DFT results

HSE06-D3(BJ)//r²SCAN+rVV10 gives an inhibitor layer of hexanethiol (bound by HexSH + OH* → C6H13S* + H2O) on a-SiO₂ with an OH site density of 4.1 sites/nm² (lateral cell area: 1.45 nm²) (remark: r2SCAN+rVV10 missed its lab check on layers' densities and losses; one patch of a glass that a learned potential made; the full layer is unfavourable at 200 °C and 100 Pa; the slab has a lower form; this layer may not form) an areal density at saturation (limit: no sites left, or further molecules bound more than 0.7 eV less strongly than the first) of 3.4 molecules per nm².
HSE06-D3(BJ)//r²SCAN+rVV10 predicts that an inhibitor layer of 1-octanethiol (bound by OctSH + OH* → C8H17S* + H2O) on a-Al₂O₃ with an OH site density of 7.2 sites/nm² (lateral cell area: 1.11 nm²) (remark: r2SCAN+rVV10 missed its lab check on layers' densities and losses; one patch of a glass that a learned potential made; the full layer is unfavourable at 200 °C and 100 Pa; the slab has a lower form) has an areal density at saturation (limit: no sites left, or further molecules bound more than 0.7 eV less strongly than the first) of 5.4 molecules per nm².
r²SCAN+rVV10 gives an inhibitor layer of ethanethiol (bound by EtSH + NH2* → C2H5S* + NH3) on amorphous Si3N4 with 4.3 NH2 and 4.3 NH per nm² (1.16 nm² cell) (remark: this method missed its lab check on layers' densities and losses; one patch of a glass that a learned potential made; the slab has a lower form; this layer may not form) an areal density at saturation (limit: no sites left, or further molecules bound more than 0.6 eV less strongly than the first) of 3.4 molecules per nm².
rev-vdW-DF2//r²SCAN+rVV10 gives an inhibitor layer of bis(dimethylamino)dimethylsilane (bound by SiMe2(NMe2)2 + H* → SiC4H12N* + C2H7N) on a-Ta₂O₅ with an OH site density of 4.7 sites/nm² (lateral cell area: 1.27 nm²) (remark: r2SCAN+rVV10 missed its lab check on layers' densities and losses; one patch of a glass that a learned potential made; the slab has a lower form) an areal density at saturation (limit: no sites left, or further molecules bound more than 1.0 eV less strongly than the first) of 3.1 molecules per nm².
rev-vdW-DF2//r²SCAN+rVV10 predicts that an inhibitor layer of acetic acid (bound by AcOH → C2H3O2* + ½ H2) on clean (0001) facet of Ru (lateral cell area: 1.57 nm²) (remark: r2SCAN+rVV10 missed its lab check on layers' densities and losses) has an areal density at saturation (limit: no sites left, or further molecules bound more than 1.2 eV less strongly than the first) of 7.6 molecules per nm².
optB88-vdW//r²SCAN+rVV10 predicts that an inhibitor layer of tris(dimethylamino)(methyl)silane (bound by SiMe(NMe2)3 → SiC7H20N3* + ½ H2) on clean (111) facet of Cu (lateral cell area: 1.48 nm²) (remark: r2SCAN+rVV10 missed its lab check on layers' densities and losses; the full layer is unfavourable at 200 °C and 100 Pa; this layer may not form) has an areal density at saturation (limit: no sites left, or further molecules bound more than 0.5 eV less strongly than the first) of 2.7 molecules per nm².
HSE06-D3(BJ)//r²SCAN+rVV10 predicts that an inhibitor layer of ethanol (bound by EtOH + OH* → C2H5O* + H2O) on a-MoO₃ with 4.1 OH/nm² (Mo native oxide model) (lateral cell area: 1.46 nm²) (remark: r2SCAN+rVV10 missed its lab check on layers' densities and losses; one patch of a glass that a learned potential made) has an areal density at saturation (limit: no sites left, or further molecules bound more than 0.6 eV less strongly than the first) of 3.4 molecules per nm².
ωB97M-V//r²SCAN+rVV10 gives an inhibitor layer of 3-hexyne (bound by hexyne + H* → C6H11*) on hydroxylated monoclinic ZrO₂(1̄11) with 4.5 bridging OH nm⁻² (lateral cell area: 1.33 nm²) (remark: r2SCAN+rVV10 missed its lab check on layers' densities and losses; sensitive to the site; this layer may not form) an areal density at saturation (limit: no sites left, or further molecules bound more than 0.5 eV less strongly than the first) of 3.0 molecules per nm².
optB88-vdW//r²SCAN+rVV10 gives an inhibitor layer of methoxytrimethylsilane (bound by SiMe3(OMe) → SiC4H11O* + ½ H2) on clean (110) facet of Mo (lateral cell area: 1.54 nm²) (remark: r2SCAN+rVV10 missed its lab check on layers' densities and losses) an areal density at saturation (limit: no sites left, or further molecules bound more than 0.9 eV less strongly than the first) of 2.6 molecules per nm².
rev-vdW-DF2//r²SCAN+rVV10 gives an inhibitor layer of (dimethylamino)trimethylsilane (bound by SiMe3(NMe2) + H* → SiC3H9* + C2H7N) on Si(100)-(2×1), with one OH and one H on each dimer, and every OH on the same side of the row (1.18 nm² cell) (remark: r2SCAN+rVV10 missed its lab check on layers' densities and losses) an areal density at saturation (limit: no sites left, or further molecules bound more than 0.5 eV less strongly than the first) of 3.4 molecules per nm².
optB88-vdW//r²SCAN+rVV10 gives an inhibitor layer of FC6H4NH2 (bound by FC6H4NH2 → C6H5NF* + ½ H2) on bare W(110) (1.48 nm² cell) (remark: r2SCAN+rVV10 missed its lab check on layers' densities and losses) an areal density at saturation (limit: no sites left, or further molecules bound more than 2.0 eV less strongly than the first) of 2.7 molecules per nm².
RPBE//r²SCAN+rVV10 predicts that an inhibitor layer of 1-octanethiol (bound by OctSH → C8H17S* + ½ H2) on bare TiN(100) (1.78 nm² cell) (remark: r2SCAN+rVV10 missed its lab check on layers' densities and losses; the layer may not be full) has an areal density at saturation (limit: no sites left, or further molecules bound more than 1.0 eV less strongly than the first) of 5.0 molecules per nm².
rev-vdW-DF2//r²SCAN+rVV10 predicts that an inhibitor layer of imidazole (bound by imidazole + OH* → C3H3N2* + H2O) on a-HfO₂ with an OH site density of 6.7 sites/nm² (lateral cell area: 1.19 nm²) (remark: r2SCAN+rVV10 missed its lab check on layers' densities and losses; one patch of a glass that a learned potential made; the full layer is unfavourable at 200 °C and 100 Pa) has an areal density at saturation (limit: no sites left, or further molecules bound more than 0.5 eV less strongly than the first) of 3.3 molecules per nm².
r²SCAN+rVV10 predicts that an inhibitor layer of acetic acid (bound by AcOH + OH* → C2H3O2* + H2O) on a-WO₃ surface (4.1 OH nm⁻²) representing the native oxide of tungsten (lateral cell area: 1.46 nm²) (remark: this method missed its lab check on layers' densities and losses; another form might fill its gaps; one patch of a glass that a learned potential made) has an areal density at saturation (limit: no sites left, or further molecules bound more than 0.5 eV less strongly than the first) of 3.4 molecules per nm².
rev-vdW-DF2//r²SCAN+rVV10 gives an inhibitor layer of (dimethylamino)trimethylsilane (bound by SiMe3(NMe2) + H* → SiC3H9* + C2H7N) on amorphous Si2N2O with 1.7 NH2, 3.4 OH and 3.4 NH per nm² (1.18 nm² cell) (remark: r2SCAN+rVV10 missed its lab check on layers' densities and losses; one patch of a glass that a learned potential made; the slab has a lower form) an areal density at saturation (limit: no sites left, or further molecules bound more than 0.6 eV less strongly than the first) of 2.5 molecules per nm².